Ru(Me-amd)2(CO)2 adsorbed on Ru(0001) precovered with 4.4 C2H5 per nm², 1.59 nm² cell, Me-amd: N,N'-dimethylacetamidinate by rev-vdW-DF2 (remark: the layer rearranges into a higher form than its reference, and a lower one may exist; the search may have missed a lower arrangement of the layer) → length of the C–C bond in the adsorbed state 1.50 Å, d_max(Ru-C) within the adsorbate 2.04 Å, carbon–oxygen bond length in the adsorbate 1.27 Å